DFT results

Crystal, Space group, Case, Theory, Result, lab value
ZrSiO4, I41/amd, +3% biaxial strain in the (110) plane, r²SCAN, frequency of the lowest Γ-point optical mode (negative values denote imaginary frequencies) 154.7 cm⁻¹; average high-frequency dielectric constant 3.935; polarization-averaged long-wavelength refractive index 1.984, "unstrained ZrSiO4 (zircon, I41/amd): electronic permittivity 3.84 (at optical frequencies, approximate), refractive index 1.95 (at 589 nm)"
ordered Ba0.75Sr0.25, #187, -, SevenNet-0 (machine-learned potential), frequency of the lowest Γ-point optical mode (negative values denote imaginary frequencies) 23.90 cm⁻¹, -
Mg3SiO, #221, -, r²SCAN, frequency of the lowest Γ-point optical mode (negative values denote imaginary frequencies) 176.4 cm⁻¹, -
MnRh2Ga, #225, -, MACE-MPA-0 (machine-learned potential), frequency of the lowest Γ-point optical mode (negative values denote imaginary frequencies) 184.3 cm⁻¹, -
CsKH2S2, #6, biaxially strained by -1% in the (100) plane, GGA-PBEsol, frequency of the lowest Γ-point optical mode (negative values denote imaginary frequencies) 14.75 cm⁻¹; average high-frequency dielectric constant 2.984; polarization-averaged long-wavelength refractive index 1.728, -
HfCrSi2C4, P3m1, on the lattice of HfMoSi2C4, r²SCAN, frequency of the lowest Γ-point optical mode (negative values denote imaginary frequencies) 54.98 cm⁻¹, -
MgCd3Hg2S6, P3m1, +1.6% uniaxial strain along [11-20], SevenNet-l3i5+D3(BJ) (machine-learned potential), frequency of the lowest Γ-point optical mode (negative values denote imaginary frequencies) 18.26 cm⁻¹, -
ScPS2Se2, #5, -, r²SCAN, frequency of the lowest Γ-point optical mode (negative values denote imaginary frequencies) 62.72 cm⁻¹, -